First-principles data

a shorted capacitor of polar (Pca21) ZrO2 (001) between Ti-ended TiN(111) electrodes, 8 cation planes thick, rock-salt TiN strained to fit the film, abrupt single-domain model, polarization counted from cubic fluorite, with 1/2 O removed for each outermost cation at its top interface; PBEsol on r2SCAN+rVV10 geometries (remark: not checked against measurements); energy per unit area for upward polarization relative to downward 0.03 J m⁻²